First-principles data

When HfZrSnSe6 (P312) is calculated with rVV10, the V/N is 26.5 Å^3/atom.
When Ba2SrIn2As4 (C2/m) is calculated with PBEsol, the formation energy per atom is -0.85 eV per atom.